[r2SCAN+U] Sr3AgCu2O6 (Cmcm): mass density = 5.55 g/cm^3, energy above the lowest-energy combination of other phases = 41 meV atom⁻¹
[r2SCAN] BaAl12O19 (P63mc): mass density = 4.24 g/cm^3, energy above the lowest-energy combination of other phases = 11 meV atom⁻¹, cohesive energy E_c = 6.41 eV atom⁻¹; vs observed: BaAl12O19 (P63/mmc): density = 3.64 g/cm³ (293 K)
[r2SCAN+rVV10] RhIrSe3 (R-3): mass density = 9.37 g/cm^3, energy above the lowest-energy combination of other phases = 30 meV atom⁻¹, cohesive energy E_c = 4.72 eV atom⁻¹
[r2SCAN+rVV10] NaBiW2O8 (I-4): mass density = 7.75 g/cm^3, energy above the lowest-energy combination of other phases = -13 meV atom⁻¹, cohesive energy E_c = 5.80 eV atom⁻¹
[r2SCAN+rVV10] NaLaO2 (sodium lanthanum oxide) (No. 141): mass density = 4.96 g/cm^3, energy above the lowest-energy combination of other phases = -63 meV atom⁻¹, cohesive energy E_c = 5.69 eV atom⁻¹
[r2SCAN+rVV10] GaHfNBr (Pmmn): mass density = 6.01 g/cm^3, energy above the lowest-energy combination of other phases = 194 meV atom⁻¹, cohesive energy E_c = 5.26 eV atom⁻¹, density of states at the Fermi energy = 0.16 per eV per atom
[r2SCAN] Nd6YGa (No. 123): mass density = 6.41 g/cm^3, energy above the lowest-energy combination of other phases = 47 meV atom⁻¹, density of states at the Fermi energy = 0.81 per eV per atom
[r2SCAN] LaMn2NTe2 (No. 59): mass density = 5.71 g/cm^3, energy above the lowest-energy combination of other phases = 18 meV atom⁻¹, cohesive energy E_c = 4.39 eV atom⁻¹
[r2SCAN] Bi2FeAlO6 (P21): mass density = 7.76 g/cm^3, energy above the lowest-energy combination of other phases = 44 meV atom⁻¹, cohesive energy E_c = 4.84 eV atom⁻¹
[HSE06] Cu2SiP2 (I-42d): mass density = 4.54 g/cm^3, energy above the lowest-energy combination of other phases = 8 meV atom⁻¹
[r2SCAN] Sc6HfTa2C6N3 (P-3m1): mass density = 7.23 g/cm^3, energy above the lowest-energy combination of other phases = 34 meV atom⁻¹, cohesive energy E_c = 7.16 eV atom⁻¹, density of states at the Fermi energy = 0.13 per eV per atom
[r2SCAN] La2GeS (No. 166): mass density = 5.54 g/cm^3, energy above the lowest-energy combination of other phases = 35 meV atom⁻¹, density of states at the Fermi energy = 0.20 per eV per atom
[PBEsol] CdZr4N6 (C2/m): mass density = 6.46 g/cm^3, energy above the lowest-energy combination of other phases = 73 meV atom⁻¹
[r2SCAN] RaLa2ZnTe5 (No. 140): mass density = 6.52 g/cm^3, energy above the lowest-energy combination of other phases = 29 meV atom⁻¹, cohesive energy E_c = 4.05 eV atom⁻¹
[r2SCAN+rVV10] Sr7Ge5N4 (No. 11): mass density = 4.69 g/cm^3, energy above the lowest-energy combination of other phases = 6 meV atom⁻¹, cohesive energy E_c = 4.16 eV atom⁻¹, density of states at the Fermi energy = 0.19 per eV per atom
[r2SCAN+rVV10] LiInSb4 (F222): mass density = 5.44 g/cm^3, cohesive energy E_c = 2.75 eV atom⁻¹
[r2SCAN] NaLiSi2 (No. 15): mass density = 1.68 g/cm^3, energy above the lowest-energy combination of other phases = 31 meV atom⁻¹, cohesive energy E_c = 3.11 eV atom⁻¹
[r2SCAN+rVV10] Na4Li2CaPdSc2O8 (No. 2): mass density = 3.54 g/cm^3, cohesive energy E_c = 4.94 eV atom⁻¹
[r2SCAN+rVV10] Cs4BeBiSb (No. 160): mass density = 4.11 g/cm^3, energy above the lowest-energy combination of other phases = 23 meV atom⁻¹, cohesive energy E_c = 2.24 eV atom⁻¹
[r2SCAN+rVV10] (OF2)(SF6) (No. 2): mass density = 2.63 g/cm^3, energy above the lowest-energy combination of other phases = 30 meV atom⁻¹, cohesive energy E_c = 2.68 eV atom⁻¹
[r2SCAN] BaReOs3Si4 (No. 11): mass density = 11.27 g/cm^3, energy above the lowest-energy combination of other phases = 209 meV atom⁻¹, cohesive energy E_c = 6.10 eV atom⁻¹, density of states at the Fermi energy = 0.42 per eV per atom
[r2SCAN] ScVB4 (No. 191): mass density = 4.39 g/cm^3, energy above the lowest-energy combination of other phases = -32 meV atom⁻¹, cohesive energy E_c = 6.44 eV atom⁻¹, density of states at the Fermi energy = 0.21 per eV per atom
[r2SCAN+rVV10] Dy2Se5 (No. 63): mass density = 7.49 g/cm^3, energy above the lowest-energy combination of other phases = 14 meV atom⁻¹, density of states at the Fermi energy = 0.14 per eV per atom
[r2SCAN+rVV10] Ba3Bi2 (Pnma): mass density = 6.07 g/cm^3, energy above the lowest-energy combination of other phases = 18 meV atom⁻¹, cohesive energy E_c = 3.51 eV atom⁻¹
[r2SCAN] Hf4CN3 (No. 65): mass density = 13.49 g/cm^3, energy above the lowest-energy combination of other phases = 8 meV atom⁻¹, cohesive energy E_c = 7.66 eV atom⁻¹, density of states at the Fermi energy = 0.26 per eV per atom
[r2SCAN+U] FeVO3 (No. 148): mass density = 5.07 g/cm^3, energy above the lowest-energy combination of other phases = -1 meV atom⁻¹
[r2SCAN] V2ReMn (No. 225): mass density = 10.56 g/cm^3, energy above the lowest-energy combination of other phases = 21 meV atom⁻¹, cohesive energy E_c = 5.34 eV atom⁻¹, density of states at the Fermi energy = 0.53 per eV per atom
[r2SCAN] AlNbO4 (aluminium niobate) (No. 109): mass density = 4.93 g/cm^3, energy above the lowest-energy combination of other phases = 58 meV atom⁻¹, cohesive energy E_c = 6.60 eV atom⁻¹
[PBEsol] half-Heusler MgAuSn: mass density = 8.54 g/cm^3, energy above the lowest-energy combination of other phases = -68 meV atom⁻¹, density of states at the Fermi energy = 0.34 per eV per atom
[r2SCAN+rVV10] Cr3Te2Se2 (No. 164): mass density = 6.04 g/cm^3, energy above the lowest-energy combination of other phases = 58 meV atom⁻¹, cohesive energy E_c = 3.66 eV atom⁻¹, density of states at the Fermi energy = 0.36 per eV per atom
[r2SCAN+rVV10] AlAs (Pbam): mass density = 3.65 g/cm^3, energy above the lowest-energy combination of other phases = 45 meV atom⁻¹, cohesive energy E_c = 3.97 eV atom⁻¹; vs observed: AlAs (F-43m): density = 3.79 g/cm³ (298 K); AlAs (zincblende, F-43m): cohesive energy = 4 eV per atom
[r2SCAN] Y3ScO6 (No. 206): mass density = 4.79 g/cm^3, energy above the lowest-energy combination of other phases = 29 meV atom⁻¹, cohesive energy E_c = 7.19 eV atom⁻¹